amorphous oxide of In and Ga in the atomic ratio 1:1, O atom (neighbours Ga at 1.95 Å (which has 5 O), Ga at 2.11 Å (4 O), In at 2.18 Å (4 O), In at 2.32 Å (6 O); 2.69 Å from the defect) at an O vacancy with one H 3.1 Å away (charge 0; as H on metal; the missing O was bonded to 1 In and 2 Ga; the metals nearest to the vacant site are Ga at 1.9 Å, Ga at 2.2 Å, In at 2.2 Å, Ga at 2.6 Å and Ga at 3.5 Å) by r²SCAN (remark: not checked against measurements; a learned potential made the glass; it may ionize in a larger cell; this form is never the stable one in HSE06) -> ¹⁷O isotropic hfcc -124 MHz, principal ¹⁷O HFCC (smallest in magnitude) -107 MHz, principal ¹⁷O hyperfine coupling constant of intermediate magnitude -108 MHz, principal ¹⁷O hyperfine coupling constant of largest magnitude -157 MHz
amorphous In-Ga-Zn-O (In:Ga:Zn = 4:2:3), O atom (neighbours Ga at 1.83 Å (which has 3 O), In at 2.11 Å (6 O), In at 2.14 Å (4 O); 2.7 Å from the defect) at an O vacancy with one H 3.5 Å away (charge 0; as H on metal; the missing O was bonded to 1 In, 1 Ga and 2 Zn; the metals nearest to the vacant site are In at 1.7 Å, In at 2.2 Å, In at 2.3 Å, Zn at 2.9 Å and Ga at 3.4 Å) by LAK on r2SCAN geometries (remark: not checked against measurements; a learned potential made the glass; this form is never the stable one in HSE06) -> ¹⁷O isotropic hfcc -35.6 MHz, principal ¹⁷O HFCC (smallest in magnitude) -28.1 MHz, principal ¹⁷O hyperfine coupling constant of intermediate magnitude -28.3 MHz, principal ¹⁷O hyperfine coupling constant of largest magnitude -50.3 MHz